Simulation summary

## magnesium niobium oxide Mg3Nb6O11 in P-3m1, no. 164, B substituting for O (B(O)) (next to 1 Mg and 3 Nb), 1 in every 22 substituted
GGA-PBEsol results
energy of substitution: 6.8 eV

## ordered In0.5Ga0.5As in P-4m2, no. 115, (100) surface, 14.5 Å thin film
HSE results
electron affinity χ: 4.0 eV

## intermetallic Y3ScAl4 in P4/mmm, no. 123, (110) surface, 4.9 Å thin film
GGA-PBEsol results
surface energy per unit area: 1.2 J/m2

## ordered In0.5Ga0.5P0.75As0.25 in Cm, no. 8, Al substituting for In (Al(In)) (next to 4 P), 1 in every 8 substituted
DD-r²SCANH results
calculated widest gap in the density of states around EF: 1.508 eV
calculated ε(lowest unoccupied) − ε(highest occupied): 1.508 eV

## BSi2As in I-42d, no. 122, (110) surface, 5.4 Å thin film
r²SCAN results
average nearest-neighbor distance: 2.038 Å
slab thickness d between the centres of the outermost atoms: 4.414 Å
smallest interatomic separation: 1.920 Å

## intermetallic NbVMo6 in P4/mmm, no. 123, Ti substituting for Mo (Ti(Mo)) (site 2 of 3), 1 in every 24 substituted
HSE results
energy of substitution: -0.2 eV

## intermetallic Pt4CuSn in C2/m, no. 12, (100) surface, 4.4 Å thin film
HSE03+SOC results
remark: doubtful
average DOS within approximately ±0.2 eV of the Fermi level: 0.755 states/eV per atom

## Ca4BiTe2I in I4/mmm, no. 139, (100) surface, 9.5 Å thin film
r²SCAN results
calculated band gap: 1.5 eV

## intermetallic MnFe3PdNi in Pm, no. 6, Au substituting for Pd (Au(Pd)), 1 in every 6 substituted
r²SCAN+rVV10 results
remark: doubtful: it includes the strain energy of another functional's geometry
energy of substitution: 0.4 eV

## calcium thallium bromide CaTl2Br4 in C2/m, no. 12, (001) surface, 15.8 Å thin film
sX-LDA results
calculated band gap: 4.0 eV

## intermetallic Fe7Ni in R-3m, no. 166, neutral Fe monovacancy (V(Fe)) (site 2 of 4), supercell of 32 atoms
r²SCAN results
mean outward relaxation of the nearest neighbours around the defect: -0.094 Å
maximum host-atom displacement: 0.107 Å

## Rb2Co2NiS4 in Fmmm, (110) surface, 9.8 Å film
r²SCAN results
surface energy per unit area: 0.8 J/m2